## Al3InP4 in P-43m, no. 215, (001)-plane biaxial strain: +1%
revPBE results
calculated bandgap energy: 1.70 eV

## NaCl-type MgTe, (001)-plane biaxial strain: +1.5%
PBEsol results
calculated bandgap energy: 0.31 eV
observed: unstrained MgTe (phase not stated): band gap = 3.6 eV